Simulation summary

## near-interface P–H complex (P on the Ge site) in GeO2/Ge(001), in the germanium, 3.6 Å away from interface 1
r2SCAN results
remark: one site in one model; shallow levels aren't counted
stable charge across the gap of Ge: 0.00 e